First-principles data

C16H11AgF2N3O2P [P-1] was studied in r2SCAN+rVV10, where its O 2p electron count per atom (filled states) equals 5.0, its VBM-referenced center of mass of the occupied O 2p partial DOS equals -3.23 eV, its N 2p electron count per atom (filled states) equals 3.6, its VBM-referenced center of mass of the occupied N 2p partial DOS equals -4.65 eV, its H 1s electron count per atom (filled states) equals 0.7 and its VBM-referenced center of mass of the occupied H 1s partial DOS equals -6.44 eV. CoNi$_{7}$ [Fm-3m] was studied in r²SCAN, where its Co 3d electron count per atom (filled states) equals 7.7, its occupied Co 3d band centre relative to E$_{F}$ equals -2.81 eV, its Ni 3d electron count per atom (filled states) equals 8.8 and its occupied Ni 3d band centre relative to E$_{F}$ equals -2.45 eV. Within r²SCAN, La4Ti3O12 [R-3] is found to have an O 2p electron count per atom (filled states) of 4.8 and a VBM-referenced center of mass of the occupied O 2p partial DOS of -1.89 eV. InAl2N3 [Cc] was studied in r²SCAN, where its In 5s electron count per atom (filled states) equals 0.7, its VBM-referenced center of mass of the occupied In 5s partial DOS equals -5.35 eV, its In 5p electron count per atom (filled states) equals 1.0, its VBM-referenced center of mass of the occupied In 5p partial DOS equals -2.53 eV, its Al 3p electron count per atom (filled states) equals 0.9 and its VBM-referenced center of mass of the occupied Al 3p partial DOS equals -3.03 eV.